Calculated properties

AlN [P63mc], ordered alloy formed by replacing 1 out of every 8 Al atoms with Si, wurtzite phase, neutral Al7SiN8 cell with P3m1 symmetry, under uniaxial tensile stress in the [0001] direction by r2SCAN (remark: run without spin, though a magnetic state lies lower at the highest stress) -> dilatation at 1% applied strain in tension 0.5 %, dilatation at 2.5% applied strain in tension 1.3 %, dilatation at 5% applied strain in tension 2.9 %, dilatation at 7.5% applied strain in tension 4.6 %, dilatation at 10% applied strain in tension 6.6 %, dilatation at 12.5% applied strain in tension 8.4 %